Simulation summary

Formula, System, Functional, Remark, Result
"dehydrated a-SiO₂ (strained, exposed Si sites, 1.4 free OH nm⁻²)", "C atom (in C2F3O2; bonded to 3 F and C) of reacted CF3COOH (split into C2F3O2 (on Si) and H (on O)), areal coverage of 0.69 per square nanometer", r2SCAN ΔSCF on r2SCAN+rVV10 geometries, "its lab check passed, but had no case like this; one small patch, and a learned potential made the glass; the surface is metastable, as it has a lower form; other products may be lower", "EB(C 1s) (adsorbate-free surface E_vac = 0, calibrated to one experimental line) 298.61 eV"
bare W(110) surface, "C atom (in CH3; bonded to 3 H, and to 3 W of the surface) of reacted AlMe2(OiPr) (split into C4H10AlO (on W) and CH3 (on W)), areal coverage of 0.88 per square nanometer", RPBE ΔSCF on r2SCAN+rVV10 geometries, "its lab check passed, but had no case like this; other products may be lower", "C 1s binding energy (referenced to the Fermi level, calibrated to one measured line) 284.46 eV"
hydroxylated (1̄11) surface of monoclinic HfO₂ with 2.3 terminal and 2.3 bridging OH groups per nm², "C atom (in CH3O; bonded to 3 H and O) of reacted SiMe3(OMe) (split into C3H9Si (on O) and CH3O (on Hf)), areal coverage of 0.76 per square nanometer", HSE06 ΔSCF on r2SCAN+rVV10 geometries, "its lab check passed, but had no case like this; other products may be lower", "EB(C 1s) (adsorbate-free surface E_vac = 0, calibrated to one experimental line) 291.21 eV"
"bare CoSi2(111), ending in a Si-Co-Si trilayer", "C atom (bonded to 3 H and N; one of 8 alike) of intact adsorbed Ti(NMe2)4, coverage 0.91 per nm²", r2SCAN ΔSCF on r2SCAN+rVV10 geometries, "its lab check passed, but had no case like this", "C 1s binding energy (referenced to the Fermi level, calibrated to one measured line) 285.38 eV"
hydroxylated α-Al₂O₃(0001) surface with 15.3 bridging OH groups per nm², "C atom (in a molecule with no bond to the surface; bonded to H and 2 C) of intact adsorbed acetylacetone (enol), areal coverage of 0.73 per square nanometer", r2SCAN ΔSCF on r2SCAN+rVV10 geometries, -, "EB(C 1s) (adsorbate-free surface E_vac = 0, calibrated to one experimental line) 289.34 eV"
"bare, unpassivated (101̄0) AlN", "C atom (bonded to H and 2 C; one of 5 alike) of intact adsorbed aniline, areal coverage of 1.08 per square nanometer", r2SCAN ΔSCF on r2SCAN+rVV10 geometries, "its lab check passed, but had no case like this", "EB(C 1s) (adsorbate-free surface E_vac = 0, calibrated to one experimental line) 290.33 eV"
Ru(0001) with a quarter monolayer of atomic oxygen adsorbed at hcp hollows in a (2×2) arrangement, "C atom (bonded to 3 H and Si; one of 2 alike) of intact adsorbed SiMe2Cl2, areal coverage of 0.99 per square nanometer", PBEsol ΔSCF on r2SCAN+rVV10 geometries, "its lab check passed, but had no case like this; at best metastable, as a reacted form is lower", "C 1s binding energy (referenced to the Fermi level, calibrated to one measured line) 284.35 eV"
bare RuAl(110), "C atom (in C14H17Ru; bonded to 2 C and Ru, and to Ru of the surface) of reacted Ru(EtCp)2 (split into C14H17Ru (on Al and Ru) and H (on Ru)), coverage 1.00 per nm²", PBEsol ΔSCF on r2SCAN+rVV10 geometries, "its lab check passed, but had no case like this; other products may be lower", "C 1s binding energy (referenced to the Fermi level, calibrated to one measured line) 284.54 eV"
a-Si₃N₄ with 4.3 NH₂ sites and 4.3 NH sites per nm² of surface, "C atom (in C6O6W; bonded to O and W; 1.7 Å above the adsorbate-free surface's top heavy atom; one of 4 alike) of reacted W(CO)6 (inserted into a surface Si-N bond), areal coverage of 0.86 per square nanometer", HSE06 ΔSCF on r2SCAN+rVV10 geometries, "its lab check passed, but had no case like this; one small patch, and a learned potential made the glass; the surface is metastable, as it has a lower form; other products may be lower", "EB(C 1s) (adsorbate-free surface E_vac = 0, calibrated to one experimental line) 290.75 eV"
"bare, unpassivated (100) TiN", "C atom (bonded to 2 H and 2 C) of intact adsorbed Si(nPr)Cl3, areal coverage of 0.86 per square nanometer", PBEsol ΔSCF on r2SCAN+rVV10 geometries, "its lab check passed, but had no case like this; at best metastable, as a reacted form is lower; a bond of the surface opens; the hole is probably overscreened in this small cell", "C 1s binding energy (referenced to the Fermi level, calibrated to one measured line) 285.76 eV"
(110) surface of molybdenum with a 2×1 superstructure of oxygen in threefold hollows at half-monolayer coverage, "C atom (bonded to 3 H and C) of intact adsorbed EtI, areal coverage of 0.89 per square nanometer", RPBE ΔSCF on r2SCAN+rVV10 geometries, "its lab check passed, but had no case like this", "C 1s binding energy (referenced to the Fermi level, calibrated to one measured line) 285.06 eV"
"bare, unpassivated NiSi(010) (space group No. 62, Pnma setting, b shortest)", "C atom (bonded to O and Mo; one of 4 alike) of intact adsorbed Mo(CO)6, areal coverage of 0.89 per square nanometer", PBEsol ΔSCF on r2SCAN+rVV10 geometries, "its lab check passed, but had no case like this; the thin slab distorts; the surface is metastable, as it has a lower form; at best metastable, as a reacted form is lower; a bond of the surface opens", "C 1s binding energy (referenced to the Fermi level, calibrated to one measured line) 286.18 eV"
clean Si(100)-p(2×2) surface with asymmetric dimers, "C atom (bonded to 3 H and C; one of 2 alike) of intact adsorbed SiH3(NEt2), areal coverage of 0.85 per square nanometer", HSE06 ΔSCF on r2SCAN+rVV10 geometries, "its lab check passed, but had no case like this; at best metastable, as a reacted form is lower", "EB(C 1s) (adsorbate-free surface E_vac = 0, calibrated to one experimental line) 290.16 eV"
gaseous (hexafluoroacetylacetonato)(vinyltrimethylsilane)copper (Cu(hfac)(vtms)), "C atom (bonded to 2 H, C and Cu), molecule in isolation", RPBE ΔSCF on r2SCAN+rVV10 geometries, "its lab check passed, but lacked some of these elements", vacuum-referenced C 1s core-level binding energy calibrated against one experimental peak 290.53 eV; C 1s BE shift from C with 4 bonded H neighbors in CH₄ vapor -0.31 eV
clean (001) face of TiSi₂ in the C54 structure, "C atom (bonded to H, 2 C and Pt, and to Ti of the surface) of intact adsorbed Pt(MeCp)Me3, areal coverage of 0.64 per square nanometer", RPBE ΔSCF on r2SCAN+rVV10 geometries, "its lab check passed, but had no case like this; the thin slab distorts; the surface is metastable, as it has a lower form; partly dissociated, with a bond stretched by over 18%; at best metastable, as a reacted form is lower", "C 1s binding energy (referenced to the Fermi level, calibrated to one measured line) 284.44 eV"
bare a-InGaZnO₄, "C atom (in CH3; bonded to 3 H, and to 2 Zn of the surface) of the adsorbed product of the step AlMe2* → AlMe* + Me* (earlier: AlMe3 monomer dissociates at its bond to Me), areal coverage of 0.86 per square nanometer", r2SCAN ΔSCF on r2SCAN+rVV10 geometries, "its lab check passed, but had no case like this; one small patch, and a learned potential made the glass; the product may have lower forms", "EB(C 1s) (adsorbate-free surface E_vac = 0, calibrated to one experimental line) 290.01 eV"